Ba2TaIrO6 (P4/mmm), +3% biaxial strain in the (001) plane
functional: LDA
D(E) averaged from about 0.2 eV below to about 0.2 eV above E_F: 0.384 states/eV per atom
ΔE vs. the undeformed cell: 31.05 meV atom⁻¹
half-trace of the in-plane stress tensor (compression negative): 11.55 GPa